First-principles data

Q: What does DFT (r2SCAN) give for Zr8Te2S in C2/m?
A: The interband imaginary permittivity ε″ at 0.5 eV is 74, the interband imaginary permittivity ε″ at 0.75 eV is 46, the interband imaginary permittivity ε″ at 1 eV is 37, the interband imaginary permittivity ε″ at 1.25 eV is 31, the interband imaginary permittivity ε″ at 1.5 eV is 27 and the interband imaginary permittivity ε″ at 2 eV is 20.

Q: What does DFT (r2SCAN) give for Ti$_{4}$SnC$_{2}$Bi in P-6m2?
A: The interband imaginary permittivity ε″ at 0.5 eV is 63, the interband imaginary permittivity ε″ at 0.75 eV is 40, the interband imaginary permittivity ε″ at 1 eV is 26, the interband imaginary permittivity ε″ at 1.25 eV is 20, the interband imaginary permittivity ε″ at 1.5 eV is 22 and the interband imaginary permittivity ε″ at 2 eV is 17.

Task: estimate the DFT (r2SCAN) result for Sc3Ru2Si3 in Cmcm.
Answer: interband imaginary permittivity ε″ at 3 eV 15 and interband imaginary permittivity ε″ at 5 eV 8.3

Task: estimate the DFT (r2SCAN) result for VMoIrPt in Pmmm.
Answer: interband imaginary permittivity ε″ at 3 eV 28 and interband imaginary permittivity ε″ at 5 eV 9.6